Simulation summary

[HSE06] HfO2 (Pca21), Y on Hf's site, net spin 2 μB at charge +1 and 1 μB at charge 0 (remark: the same atoms are lower as another defect; such values missed their lab check): effective phonon energy ħΩ in charge state +1, along the +1/0 configuration coordinate = 27 meV, Franck–Condon shift dFC in charge state 0, from the geometry of charge state +1 = 1.39 eV, Huang–Rhys factor S for relaxation in charge state 0 from the geometry of charge state +1 = 39, effective phonon energy ħΩ in charge state 0, along the +1/0 configuration coordinate = 31 meV
[HSE06] β-Si3N4 (P63/m), Ga on Si's site, net spin 1 μB at charge 0 and 0 μB at charge -1 (remark: such values missed their lab check): effective phonon energy ħΩ in charge state 0, along the 0/-1 configuration coordinate = 52 meV, Franck–Condon shift dFC in charge state -1, from the geometry of charge state 0 = 0.87 eV, Huang–Rhys factor S for relaxation in charge state -1 from the geometry of charge state 0 = 12, effective phonon energy ħΩ in charge state -1, along the 0/-1 configuration coordinate = 63 meV, luminescence band width at 0 K for capture of an electron by the defect with charge 0 = 0.62 eV